Relaxed structures from a DFT study of S on Si's site at the perfect screw dislocation in Si (Fd-3m)

They can include metastable forms and reference structures, such as a clean host or a free molecule. Learned potentials proposed many of the starting structures, and made any amorphous part.

The defect in the dipole's cell (SSi575, charge +1), relaxed in r2SCAN:
576
Lattice="20.3435 -18.8596 1.9249 19.8426 18.8596 -1.9245 0 0 15.3992" pbc="T T T"
Si 28.893 9.821 -0.947
Si 13.278 8.972 -0.713
Si 26.663 9.066 -0.73
Si 13.276 6.614 -0.638
Si 15.498 9.777 -0.563
Si 24.409 13.01 -0.573
Si 17.768 5.876 -0.469
Si 24.456 5.916 -0.532
Si 19.988 6.68 -0.455
Si 19.974 9.038 -0.499
Si 22.197 9.842 -0.537
Si 15.491 12.137 -0.532
Si 22.186 12.202 -0.484
Si 17.711 12.936 -0.449
Si 17.8 3.521 -0.326
Si 17.684 15.292 -0.314
Si 19.896 16.105 -0.289
Si 13.575 -0.45 0.046
Si 15.743 0.363 -0.034
Si 39.014 0.386 0.02
Si 19.82 18.457 -0.035
Si 5.582 0.44 0.085
Si 31.979 0.372 0.204
Si 24.682 -3.491 0.381
Si 13.506 -2.808 0.359
Si 5.481 2.785 0.362
Si 34.509 3.486 0.431
Si 26.918 -2.695 0.526
Si 29.31 0.524 0.486
Si 11.318 -3.697 0.647
Si 32.278 2.708 0.613
Si 7.715 3.507 0.608
Si 11.307 -6.015 0.724
Si 7.71 5.882 0.698
Si 29.139 -6.665 0.816
Si 30.025 6.685 0.865
Si 30.024 9.042 0.932
Si 9.054 -6.68 1.049
Si 9.926 6.652 1.039
Si 9.925 9.017 0.951
Si 31.325 -5.792 1.096
Si 31.302 -3.356 1.131
Si 12.148 9.8 1.148
Si 27.789 3.66 1.247
Si 27.782 5.987 1.172
Si 25.548 9.849 1.239
Si 12.206 2.677 1.343
Si 14.412 5.842 1.329
Si 25.542 12.215 1.303
Si 6.757 -2.663 1.381
Si 16.633 6.645 1.43
Si 23.335 6.702 1.4
Si 16.624 9.004 1.376
Si 23.322 9.062 1.371
Si 18.845 9.805 1.425
Si 14.363 12.935 1.372
Si 4.538 -3.486 1.504
Si 33.556 -2.736 1.511
Si 25.607 2.779 1.525
Si 14.428 3.484 1.483
Si 21.114 5.902 1.475
Si 18.833 12.162 1.469
Si 21.051 12.967 1.463
Si 10.284 -0.546 1.606
Si 18.93 2.737 1.63
Si 21.144 3.543 1.606
Si 21.019 15.322 1.607
Si 25.663 0.415 1.792
Si 16.798 -0.427 1.947
Si 23.453 -0.38 1.883
Si 33.433 -0.392 1.896
Si 2.173 0.414 1.913
Si 12.407 0.354 1.881
Si 19.009 0.386 1.893
Si 35.673 0.384 1.948
Si 6.667 -0.339 2.03
Si 19.141 -16.122 2.197
Si 21.355 -15.309 2.21
Si 21.299 -3.532 2.198
Si 16.84 -2.78 2.181
Si 23.516 -2.723 2.239
Si 21.342 -12.952 2.339
Si 19.096 -6.694 2.337
Si 21.316 -5.889 2.344
Si 14.625 -3.582 2.289
Si 35.655 2.725 2.298
Si 4.353 3.571 2.287
Si 16.878 -12.214 2.389
Si 23.562 -12.15 2.409
Si 16.877 -9.854 2.433
Si 23.566 -9.791 2.437
Si 19.1 -9.053 2.385
Si 14.635 -5.937 2.423
Si 14.652 -13.01 2.489
Si 25.796 -6.628 2.502
Si 10.151 -2.769 2.514
Si 12.417 -9.08 2.634
Si 25.786 -8.984 2.57
Si 12.419 -6.732 2.636
Si 28.061 -3.499 2.563
Si 31.149 3.546 2.621
Si 28.032 -5.865 2.69
Si 8.811 2.866 2.655
Si 31.153 5.897 2.736
Si 8.703 0.561 2.933
Si 28.867 0.613 2.946
Si 28.894 9.838 2.91
Si 32.483 -6.69 3.036
Si 7.932 -5.862 3.04
Si 11.059 5.847 3.03
Si 28.91 2.917 3.138
Si 13.274 9.005 3.121
Si 26.665 9.075 3.143
Si 7.94 -3.493 3.159
Si 30.256 -2.718 3.166
Si 11.062 3.481 3.177
Si 13.282 6.639 3.205
Si 26.671 6.717 3.151
Si 24.451 5.926 3.322
Si 19.97 9.034 3.349
Si 15.499 9.786 3.282
Si 22.192 9.836 3.31
Si 15.487 12.145 3.309
Si 24.403 12.999 3.267
Si 34.688 -3.566 3.427
Si 24.476 3.567 3.443
Si 17.761 5.871 3.378
Si 19.982 6.675 3.39
Si 22.181 12.196 3.364
Si 17.709 12.942 3.399
Si 36.906 -2.775 3.548
Si 3.386 -2.719 3.485
Si 15.572 2.7 3.465
Si 17.789 3.512 3.518
Si 17.683 15.299 3.535
Si 22.265 2.765 3.551
Si 19.895 16.107 3.565
Si 26.813 -0.326 3.745
Si 3.227 -0.379 3.827
Si 20.142 -0.398 3.834
Si 36.854 -0.423 3.812
Si 15.618 0.357 3.823
Si 22.346 0.412 3.789
Si 19.82 18.456 3.845
Si 13.389 -0.455 3.927
Si 5.395 0.434 3.901
Si 39.063 0.386 3.853
Si 32.516 0.38 3.955
Si 22.484 -16.095 4.109
Si 17.962 -3.562 4.119
Si 20.175 -2.75 4.092
Si 18.029 -15.336 4.159
Si 24.654 -3.484 4.226
Si 13.492 -2.799 4.207
Si 30.409 -0.538 4.221
Si 5.466 2.792 4.212
Si 18.008 -12.98 4.291
Si 24.684 -12.934 4.335
Si 20.228 -12.177 4.275
Si 20.224 -9.818 4.312
Si 22.446 -9.016 4.348
Si 15.761 -6.716 4.335
Si 22.445 -6.655 4.292
Si 17.98 -5.917 4.256
Si 26.875 -2.664 4.339
Si 34.521 3.504 4.283
Si 15.763 -9.072 4.373
Si 24.667 -5.848 4.383
Si 32.299 2.706 4.435
Si 13.544 -12.219 4.46
Si 26.908 -12.154 4.502
Si 13.544 -9.869 4.515
Si 26.91 -9.799 4.509
Si 11.258 -3.519 4.461
Si 7.653 3.68 4.493
Si 11.266 -5.893 4.56
Si 7.667 5.997 4.563
Si 29.15 -6.693 4.671
Si 30.016 6.682 4.719
Si 29.14 -9.051 4.75
Si 9.929 9.013 4.803
Si 30.018 9.039 4.783
Si 9.049 -6.659 4.908
Si 9.921 6.657 4.884
Si 31.399 -6.013 4.975
Si 31.42 -3.691 5.016
Si 12.163 9.753 5.032
Si 27.795 5.923 5.051
Si 25.533 9.872 5.09
Si 6.763 -2.695 5.204
Si 12.217 2.648 5.221
Si 27.797 3.561 5.151
Si 14.409 5.836 5.174
Si 16.621 9.005 5.226
Si 23.315 9.064 5.222
Si 25.528 12.227 5.157
Si 14.38 12.908 5.24
Si 4.54 -3.503 5.344
Si 14.438 3.472 5.336
Si 21.105 5.905 5.324
Si 16.633 6.643 5.281
Si 23.324 6.705 5.252
Si 18.846 9.805 5.275
Si 18.831 12.165 5.319
Si 21.053 12.97 5.314
Si 33.595 -2.802 5.376
Si 25.581 2.791 5.384
Si 8.68 0.528 5.457
Si 18.919 2.738 5.476
Si 21.132 3.547 5.454
Si 21.022 15.328 5.459
Si 6.557 -0.372 5.74
Si 16.8 -0.429 5.747
Si 23.461 -0.371 5.747
Si 18.997 0.385 5.713
Si 25.676 0.442 5.653
Si 33.668 -0.451 5.769
Si 2.183 0.411 5.814
Si 35.828 0.366 5.81
Si 12.307 0.325 5.875
Si 19.16 -16.123 6.044
Si 16.831 -2.78 6.02
Si 21.372 -15.316 6.058
Si 14.619 -3.586 6.133
Si 21.295 -3.528 6.051
Si 23.51 -2.716 6.094
Si 35.674 2.708 6.135
Si 4.351 3.568 6.144
Si 21.351 -12.959 6.188
Si 16.886 -12.204 6.24
Si 19.102 -9.047 6.237
Si 19.096 -6.69 6.19
Si 21.316 -5.886 6.194
Si 14.665 -13 6.346
Si 23.57 -12.159 6.258
Si 16.881 -9.847 6.285
Si 23.564 -9.802 6.286
Si 25.785 -6.662 6.343
Si 14.634 -5.941 6.264
Si 25.791 -9.024 6.413
Si 12.409 -6.719 6.439
Si 28.007 -3.519 6.373
Si 8.816 2.751 6.362
Si 12.409 -9.075 6.458
Si 28.01 -5.884 6.524
Si 10.162 -2.878 6.508
Si 31.125 3.496 6.464
Si 31.136 5.865 6.577
Si 30.372 -0.599 6.693
Si 10.268 -0.573 6.782
Si 28.889 9.831 6.759
Si 32.515 -6.762 6.945
Si 7.915 -5.856 6.9
Si 30.257 -2.913 6.865
Si 11.041 5.837 6.875
Si 7.911 -3.492 7.037
Si 11.028 3.471 7
Si 26.651 6.742 6.978
Si 13.284 8.956 6.986
Si 26.654 9.088 6.979
Si 28.909 2.781 7.068
Si 13.279 6.603 7.061
Si 15.499 9.772 7.141
Si 24.408 13.006 7.13
Si 17.768 5.877 7.231
Si 24.442 5.93 7.172
Si 19.989 6.678 7.246
Si 19.973 9.038 7.202
Si 22.196 9.84 7.165
Si 15.491 12.133 7.178
Si 22.183 12.201 7.217
Si 34.714 -3.596 7.294
Si 3.398 -2.723 7.332
Si 15.59 2.71 7.326
Si 24.458 3.573 7.303
Si 17.709 12.934 7.258
Si 36.918 -2.785 7.413
Si 22.247 2.768 7.401
Si 17.803 3.521 7.376
Si 17.678 15.291 7.401
Si 19.889 16.103 7.422
Si 32.386 0.317 7.63
Si 22.296 0.414 7.63
Si 3.342 -0.38 7.699
Si 13.582 -0.448 7.746
Si 20.092 -0.4 7.679
Si 26.639 -0.382 7.683
Si 36.874 -0.437 7.715
Si 15.753 0.367 7.667
Si 39.056 0.383 7.731
Si 19.799 18.452 7.702
Si 5.573 0.436 7.79
Si 20.158 -2.752 7.939
Si 28.746 0.547 7.905
Si 22.482 -16.095 7.972
Si 18.039 -15.337 8.002
Si 17.947 -3.56 7.967
Si 18.013 -12.982 8.138
Si 20.23 -12.18 8.121
Si 22.435 -6.667 8.14
Si 17.968 -5.918 8.105
Si 24.638 -3.513 8.072
Si 13.509 -2.806 8.06
Si 5.476 2.78 8.064
Si 34.521 3.474 8.112
Si 24.684 -12.937 8.195
Si 20.222 -9.824 8.159
Si 15.753 -9.076 8.224
Si 22.442 -9.024 8.196
Si 15.748 -6.718 8.187
Si 24.656 -5.872 8.226
Si 26.855 -2.709 8.198
Si 32.304 2.651 8.24
Si 13.526 -12.219 8.307
Si 11.32 -3.694 8.347
Si 7.711 3.5 8.309
Si 26.9 -12.142 8.4
Si 13.525 -9.855 8.361
Si 26.903 -9.793 8.385
Si 11.307 -6.012 8.426
Si 7.705 5.873 8.399
Si 29.14 -6.697 8.51
Si 29.14 -9.056 8.6
Si 30.017 6.68 8.564
Si 30.022 9.039 8.633
Si 9.921 6.638 8.74
Si 9.921 8.999 8.653
Si 9.053 -6.672 8.753
Si 31.374 -5.978 8.822
Si 31.395 -3.631 8.836
Si 27.769 6.003 8.881
Si 12.158 9.739 8.871
Si 12.207 2.677 9.045
Si 27.765 3.682 8.959
Si 14.411 5.844 9.036
Si 25.547 9.851 8.953
Si 25.542 12.217 9.009
Si 6.755 -2.663 9.082
Si 16.635 6.643 9.133
Si 23.333 6.703 9.113
Si 16.624 9.001 9.082
Si 23.32 9.063 9.076
Si 18.845 9.803 9.128
Si 14.36 12.915 9.094
Si 4.536 -3.488 9.206
Si 33.58 -2.814 9.217
Si 25.58 2.788 9.229
Si 14.429 3.485 9.187
Si 21.113 5.902 9.182
Si 18.831 12.161 9.174
Si 21.05 12.965 9.166
Si 10.287 -0.545 9.305
Si 18.931 2.737 9.338
Si 21.146 3.543 9.321
Si 21.016 15.321 9.313
Si 25.513 0.427 9.542
Si 33.481 -0.469 9.559
Si 23.348 -0.383 9.611
Si 2.158 0.408 9.633
Si 12.411 0.355 9.582
Si 19.016 0.386 9.611
Si 35.691 0.354 9.64
Si 16.802 -0.425 9.655
Si 6.665 -0.34 9.733
Si 19.151 -16.124 9.899
Si 21.361 -15.311 9.912
Si 21.277 -3.541 9.895
Si 16.841 -2.78 9.885
Si 23.484 -2.729 9.933
Si 21.343 -12.956 10.04
Si 19.088 -6.7 10.036
Si 21.306 -5.897 10.041
Si 14.626 -3.582 9.991
Si 35.646 2.701 9.989
Si 4.347 3.565 9.991
Si 16.88 -12.219 10.085
Si 23.56 -12.157 10.109
Si 16.875 -9.859 10.132
Si 23.559 -9.8 10.136
Si 19.096 -9.058 10.084
Si 14.635 -5.938 10.124
Si 14.656 -13.021 10.181
Si 25.778 -6.651 10.193
Si 28.011 -3.537 10.225
Si 10.153 -2.767 10.215
Si 12.415 -9.082 10.334
Si 25.778 -9.002 10.267
Si 12.418 -6.734 10.337
Si 31.16 3.488 10.272
Si 28.012 -5.898 10.371
Si 28.779 0.545 10.355
Si 8.809 2.865 10.355
Si 31.154 5.854 10.412
Si 8.704 0.56 10.633
Si 28.895 9.836 10.611
Si 7.931 -5.859 10.743
Si 30.264 -2.915 10.715
Si 11.058 5.845 10.734
Si 32.503 -6.776 10.773
Si 28.93 2.833 10.784
Si 7.942 -3.491 10.859
Si 11.06 3.479 10.879
Si 13.282 6.632 10.921
Si 26.681 6.701 10.875
Si 13.274 8.995 10.852
Si 26.67 9.065 10.855
Si 24.457 5.921 11.034
Si 15.499 9.781 10.99
Si 22.192 9.835 11.014
Si 15.487 12.139 11.024
Si 24.404 13 10.97
Si 17.761 5.869 11.082
Si 19.982 6.674 11.095
Si 19.971 9.032 11.052
Si 22.183 12.195 11.065
Si 17.706 12.941 11.106
Si 34.673 -3.582 11.162
Si 3.384 -2.72 11.189
Si 15.572 2.699 11.169
Si 17.79 3.511 11.224
Si 24.493 3.563 11.168
Si 17.673 15.299 11.247
Si 36.885 -2.783 11.268
Si 22.278 2.762 11.267
Si 19.887 16.107 11.27
Si 30.417 -0.689 11.416
Si 26.803 -0.36 11.398
Si 3.228 -0.38 11.536
Si 15.619 0.357 11.529
Si 13.39 -0.456 11.63
Si 20.148 -0.397 11.568
Si 36.753 -0.437 11.576
Si 5.395 0.434 11.606
Si 22.353 0.413 11.553
Si 32.471 0.357 11.6
Si 38.992 0.373 11.589
Si 19.802 18.457 11.552
Si 22.477 -16.101 11.816
Si 17.965 -3.563 11.824
Si 20.179 -2.752 11.801
Si 18.02 -15.349 11.856
Si 24.63 -3.504 11.905
Si 13.493 -2.8 11.909
Si 5.466 2.793 11.915
Si 18.002 -12.99 11.99
Si 24.677 -12.941 12.037
Si 20.221 -12.186 11.974
Si 20.217 -9.827 12.011
Si 22.438 -9.026 12.047
Si 15.76 -6.721 12.036
Si 22.433 -6.667 11.99
Si 17.979 -5.92 11.958
Si 26.843 -2.698 12.016
Si 34.508 3.486 11.974
Si 15.759 -9.079 12.073
Si 24.653 -5.866 12.075
Si 32.285 2.691 12.116
Si 13.54 -12.236 12.15
Si 26.902 -12.164 12.202
Si 13.54 -9.882 12.212
Si 26.9 -9.812 12.209
Si 11.259 -3.52 12.161
Si 7.653 3.682 12.195
Si 11.266 -5.894 12.26
Si 7.666 6 12.265
Si 29.13 -9.067 12.447
Si 29.123 -6.715 12.366
Si 30.03 6.66 12.404
Si 9.925 9.021 12.506
Si 30.023 9.023 12.474
Si 9.05 -6.661 12.608
Si 9.92 6.663 12.587
Si 31.373 -6.055 12.672
Si 31.39 -3.741 12.657
Si 27.833 5.85 12.749
Si 12.149 9.786 12.749
Si 25.536 9.869 12.793
Si 6.766 -2.694 12.903
Si 12.215 2.647 12.922
Si 27.876 3.456 12.861
Si 14.409 5.832 12.883
Si 16.624 9.001 12.929
Si 23.318 9.062 12.924
Si 25.531 12.225 12.858
Si 14.367 12.925 12.941
Si 4.544 -3.502 13.045
Si 14.436 3.469 13.04
Si 21.108 5.903 13.028
Si 16.632 6.64 12.983
Si 23.328 6.702 12.958
Si 18.846 9.804 12.975
Si 18.836 12.164 13.018
Si 21.056 12.971 13.012
Si 33.523 -2.797 13.093
Si 25.637 2.759 13.091
Si 8.685 0.53 13.155
Si 18.925 2.737 13.18
Si 21.139 3.546 13.162
Si 21.028 15.329 13.155
Si 6.564 -0.371 13.438
Si 18.995 0.384 13.431
Si 25.849 0.422 13.412
S 29.657 -0.836 13.48
Si 16.799 -0.431 13.456
Si 23.575 -0.369 13.481
Si 2.172 0.412 13.516
Si 33.333 -0.461 13.593
Si 12.303 0.324 13.575
Si 35.595 0.332 13.573
Si 16.834 -2.782 13.724
Si 19.135 -16.134 13.752
Si 21.353 -15.327 13.762
Si 14.62 -3.588 13.834
Si 21.315 -3.523 13.756
Si 23.54 -2.716 13.8
Si 35.623 2.689 13.849
Si 4.35 3.571 13.844
Si 21.339 -12.97 13.89
Si 16.88 -12.212 13.937
Si 19.101 -9.049 13.937
Si 19.101 -6.689 13.892
Si 21.323 -5.883 13.896
Si 14.658 -13.012 14.04
Si 23.559 -12.17 13.96
Si 16.879 -9.851 13.984
Si 23.552 -9.815 13.986
Si 25.758 -6.687 14.04
Si 14.635 -5.943 13.964
Si 25.777 -9.041 14.112
Si 12.41 -6.724 14.137
Si 27.923 -3.586 14.05
Si 8.819 2.753 14.061
Si 12.411 -9.081 14.154
Si 27.977 -5.93 14.226
Si 10.162 -2.879 14.207
Si 31.167 3.525 14.172
Si 31.155 5.884 14.274
Si 30.125 -2.841 14.358
Si 10.266 -0.574 14.482
Si 7.916 -5.858 14.599
Si 11.041 5.842 14.575
Si 32.487 -6.711 14.67
Si 7.912 -3.493 14.737
Si 11.029 3.475 14.7
Si 26.672 6.712 14.661
Si 29.017 2.707 14.819
Si 34.678 -3.578 14.999
Si 3.403 -2.72 15.029
Si 15.588 2.705 15.024
Si 24.487 3.557 14.996
Si 36.892 -2.777 15.115
Si 22.27 2.761 15.098
Si 22.347 0.407 15.329
Si 3.354 -0.376 15.388
Si 20.125 -0.399 15.38
Si 27.037 -0.356 15.43
Si 36.81 -0.427 15.408
Si 20.173 -2.75 15.642
Si 22.478 -16.094 15.672
Si 18.003 -15.357 15.706
Si 17.958 -3.557 15.668
Si 17.996 -12.995 15.839
Si 20.218 -12.187 15.821
Si 22.447 -6.658 15.843
Si 17.974 -5.914 15.806
Si 24.686 -12.932 15.896
Si 20.221 -9.826 15.86
Si 15.759 -9.07 15.923
Si 22.443 -9.02 15.897
Si 15.754 -6.714 15.886
Si 24.673 -5.856 15.93
Si 13.539 -12.208 16.004
Si 26.903 -12.13 16.101
Si 13.532 -9.848 16.06
Si 26.908 -9.779 16.087
Si 29.146 -9.031 16.303
